| compound | symmetry | system | theory | theoretical minimum direct band gap [eV] |
|---|---|---|---|---|
| GaPSSe₃ | P1, No. 1 | using the AlPSSe₃ cell parameters | SCAN | 2.340 |